Crystal	Case	Functional	Shortest nonbonded distance from adsorbate I to surface S [Å]	Largest change in I-H bond length on adsorption [Å]
HI on an isolated monolayer of MoS2	0.72 intact molecules per nm²	r²SCAN+rVV10	3.47	0.007